PET-OMat-S (machine-learned potential) run on Cu2Sb-type MnAlGe in P4/nmm, (100) surface, 7.7 Å film finished: specific surface energy = 1.33 J m-2
DFT-PBEsol run on 3R-calcium disilicide(101̄1) slab in R3̄m, #166, slab thickness = 12.9 Å finished: specific surface energy = 1.04 J m-2
DFT-PBE run on TiTaSi2 in Immm, (100) surface, 7.1 Å film finished: specific surface energy = 1.98 J m-2
DFT-PBEsol run on Ge₂SbV(112̄0) slab in R3m, #160, slab thickness = 5.4 Å finished: specific surface energy = 0.70 J m-2
DFT-PBEsol run on MgZn4O5 in C2/m, (100) surface, 13.0 Å film finished: specific surface energy = 2.03 J m-2
WC run on GeN₂OSi(001) slab in P2₁, #4, slab thickness = 19.2 Å (remark: doubtful: it includes the strain energy of another functional's geometry) finished: specific surface energy = 1.57 J m-2
SevenNet-l3i5 (machine-learned potential) run on Mg₂STe(010) slab in Cm, #8, slab thickness = 6.5 Å finished: specific surface energy = 0.36 J m-2
PW91 run on hcp ruthenium(101̄0) slab, slab thickness = 14.0 Å (remark: doubtful: it includes the strain energy of another functional's geometry) finished: specific surface energy = 3.11 J m-2
vdW-DF-C09 run on Ni₂Pt(100) slab in Immm, #71, slab thickness = 6.7 Å finished: specific surface energy = 2.99 J m-2
PET-OMAD-S (machine-learned potential) run on C₂NNbZr₂(101̄0) slab in P3̄m1, #164, slab thickness = 11.2 Å finished: specific surface energy = 3.53 J m-2
DFT-PBE run on As₂PtZn(112̄0) slab in R3m, #160, slab thickness = 8.2 Å finished: specific surface energy = 0.20 J m-2
PET-MAD-S 1.6 (machine-learned potential) run on AlGa₂In₂Sb₅(112̄0) slab in R3m, #160, slab thickness = 4.5 Å finished: specific surface energy = 0.44 J m-2